{"compound": "CrC (chromium monocarbide)", "space_group": "#225", "system": "substitutional Nb impurity at the Cr site, substitution level 1/16", "method": "PBE", "electronic density of states near the Fermi level (within about 0.4 eV) [states/eV per atom]": 0.793, "degree of spin polarisation around E_F [%]": 45.04, "total magnetization of the cell [Bohr magnetons]": 21.08, "largest local spin magnetic moment μ_spin [Bohr magnetons]": 1.349}
{"compound": "SnPtSe4", "space_group": "#164", "system": "substitutional Ga impurity at the Sn site, substitution level 1/4", "method": "rVV10", "electronic density of states near the Fermi level (within about 0.4 eV) [states/eV per atom]": 0.223}
{"compound": "PtSiCSn", "space_group": "#160", "system": "substitutional As impurity at the Sn site (3-fold site), dopant: As, 25%", "method": "LDA", "electronic density of states near the Fermi level (within about 0.4 eV) [states/eV per atom]": 0.246}
{"compound": "Hf2TiC3", "space_group": "#139", "method": "optB86b-vdW", "electronic density of states near the Fermi level (within about 0.4 eV) [states/eV per atom]": 0.152}
{"compound": "NbPS", "space_group": "#12", "method": "RPBE", "remark": "doubtful: the average over energy may be far from the value at the Fermi level itself, and can even change the other way", "electronic density of states near the Fermi level (within about 0.4 eV) [states/eV per atom]": 0.524}
{"compound": "D022 TaAl3", "space_group": "I4/mmm", "method": "LAK", "electronic density of states near the Fermi level (within about 0.4 eV) [states/eV per atom]": 0.161}
{"compound": "Ge4Si3C", "space_group": "#160", "method": "PBEsol", "electronic density of states near the Fermi level (within about 0.4 eV) [states/eV per atom]": 0.123}
{"compound": "Pt6Si2Ge", "space_group": "P-6", "method": "PBEsol", "electronic density of states near the Fermi level (within about 0.4 eV) [states/eV per atom]": 0.207}
{"compound": "Nb2Mo2Ge3Si5", "space_group": "#38", "method": "PBEsol", "electronic density of states near the Fermi level (within about 0.4 eV) [states/eV per atom]": 0.300}
{"compound": "PdTeSe", "space_group": "P3m1", "method": "PBEsol", "electronic density of states near the Fermi level (within about 0.4 eV) [states/eV per atom]": 0.434, "PdTe2–PdSe2 mixing energy (P-3m1 endmembers as reference) [meV/atom]": -4.897}
{"compound": "HfZr3N4", "space_group": "#47", "system": "substitutional Bi impurity at the Zr site (site 1 of 2), dopant: Bi, 8.33%", "method": "PBE", "electronic density of states near the Fermi level (within about 0.4 eV) [states/eV per atom]": 0.313}
{"compound": "(11-20)-oriented ThHg2 surface", "space_group": "#194", "system": "4.8 Å thick film", "method": "r2SCAN", "electronic density of states near the Fermi level (within about 0.4 eV) [states/eV per atom]": 1.188}
{"compound": "Pb3C2Ge", "space_group": "#156", "system": "substitutional B impurity at the C site (site 2 of 2), dopant: B, 12.5%", "method": "PBEsol", "electronic density of states near the Fermi level (within about 0.4 eV) [states/eV per atom]": 0.202}
{"compound": "B2 AlPd", "system": "neutral vacant Pd site, supercell of 32 atoms", "method": "PBEsol", "electronic density of states near the Fermi level (within about 0.4 eV) [states/eV per atom]": 0.325}
{"compound": "MgZnSe2", "space_group": "#123", "system": "substitutional Cl impurity at the Se site (next to 4 Mg and 2 Zn), substitution level 1/16", "method": "PBE", "electronic density of states near the Fermi level (within about 0.4 eV) [states/eV per atom]": 0.053}
{"compound": "cubic trivanadium silicide", "system": "neutral Si-on-vanadium antisite defect, supercell of 32 atoms", "method": "PBEsol", "electronic density of states near the Fermi level (within about 0.4 eV) [states/eV per atom]": 0.973}
{"compound": "RuIr2NiSi8", "space_group": "#65", "system": "substitutional Ga impurity at the Ir site, substitution level 1/4", "method": "LDA", "electronic density of states near the Fermi level (within about 0.4 eV) [states/eV per atom]": 0.291}
{"compound": "Co (cobalt metal)", "space_group": "#225", "system": "Ga at a substitutional site, substitution level 1/27", "method": "PBE", "electronic density of states near the Fermi level (within about 0.4 eV) [states/eV per atom]": 1.124, "degree of spin polarisation around E_F [%]": -65.13, "total magnetization of the cell [Bohr magnetons]": 41.38, "largest local spin magnetic moment μ_spin [Bohr magnetons]": 1.670}
{"compound": "In2Bi", "space_group": "#194", "system": "neutral Bi-on-In antisite defect (14-fold site), supercell of 36 atoms", "method": "RPBE", "electronic density of states near the Fermi level (within about 0.4 eV) [states/eV per atom]": 0.455}
{"compound": "D019 Ti3Ga", "space_group": "#194", "method": "PBEsol", "electronic density of states near the Fermi level (within about 0.4 eV) [states/eV per atom]": 1.004}
{"compound": "NbW2MoS8", "space_group": "#187", "method": "optB86b-vdW", "remark": "doubtful", "electronic density of states near the Fermi level (within about 0.4 eV) [states/eV per atom]": 0.189}
{"compound": "Al3InPAs2Sb", "space_group": "#38", "method": "r2SCAN", "electronic density of states near the Fermi level (within about 0.4 eV) [states/eV per atom]": 0.345}
{"compound": "Pd3P", "space_group": "Pnma", "method": "PBEsol", "electronic density of states near the Fermi level (within about 0.4 eV) [states/eV per atom]": 0.384}
{"compound": "InAlNSb", "space_group": "#156", "system": "neutral vacant In site, supercell of 36 atoms", "method": "PBEsol", "electronic density of states near the Fermi level (within about 0.4 eV) [states/eV per atom]": 0.200}
{"compound": "Ti2CN", "space_group": "#166", "system": "substitutional Se impurity at the N site, dopant: Se, 25%", "method": "LDA", "electronic density of states near the Fermi level (within about 0.4 eV) [states/eV per atom]": 0.371}
{"compound": "Ta3NbTi2C6", "space_group": "#6", "system": "neutral interstitial N, supercell of 24 atoms", "method": "vdW-DF-cx", "electronic density of states near the Fermi level (within about 0.4 eV) [states/eV per atom]": 0.301}
{"compound": "Sn4SiGe3", "space_group": "Pm", "system": "neutral Sn vacancy (site 1 of 4), 32-atom cell", "method": "r2SCAN", "electronic density of states near the Fermi level (within about 0.4 eV) [states/eV per atom]": 0.265}
{"compound": "rock-salt zirconium monocarbide", "method": "r2SCAN", "electronic density of states near the Fermi level (within about 0.4 eV) [states/eV per atom]": 0.135, "G_H [GPa]": 172.2, "E_VRH [GPa]": 413.7, "elastic constant C11 [GPa]": 472.4, "elastic constant C12 [GPa]": 110.1, "elastic constant C44 [GPa]": 166.5, "experiment": "shear modulus = 170 GPa (single crystal), Young's modulus = 400 GPa (B1), C11 = 470 GPa (rock salt (B1)), C12 = 99 GPa (rock salt, single crystal), C44 = 159.3 GPa (single crystal, 298 K, carbon-deficient, ZrC0.89 to ZrC0.94)"}
{"compound": "TiTaGe2Si2", "space_group": "#5", "system": "substitutional Hf impurity at the Ta site, substitution level 1/6", "method": "PBE", "electronic density of states near the Fermi level (within about 0.4 eV) [states/eV per atom]": 0.292}
{"compound": "Sc2Pt3Si2", "space_group": "#55", "method": "vdW-DF-cx", "electronic density of states near the Fermi level (within about 0.4 eV) [states/eV per atom]": 0.235}
{"compound": "Pt2SSe3", "space_group": "#10", "method": "LDA", "electronic density of states near the Fermi level (within about 0.4 eV) [states/eV per atom]": 0.237}
{"compound": "RbTiPBr2", "space_group": "#187", "method": "PBE", "electronic density of states near the Fermi level (within about 0.4 eV) [states/eV per atom]": 0.298}